Computed values

We ran r2SCAN meta-GGA on SrSnF6 (space group R-3m) and found that its in-plane electron effective mass m*_ab is 0.64 m0 and its effective mass of electrons along the crystallographic c axis is 0.55 m0.

When BiCu3Ni4O12 (space group Im-3) is calculated with r²SCAN+U, the ⟨V_Bader⟩(Bi) is 14.4 Å^3, the ⟨V_Bader⟩(Cu) is 8.7 Å^3, the ⟨V_Bader⟩(Ni) is 7.2 Å^3 and the ⟨V_Bader⟩(O) is 10.0 Å^3.